Calculated properties

Crystal & Space group & Case & Method & Remark & Result \\
\hline
HfIr2Mg & #123 & (110) facet, t_film = 9.1 Å & DFT-LDA & doubtful: it includes the strain energy of another functional's geometry & surface energy σ 2.52 J m-2 \\
chalcopyrite CuGaS2 & #122 & tin substitutional on copper (Sn_Cu), 1 out of 8 & r²SCAN & - & ΔE_sub 3.19 eV \\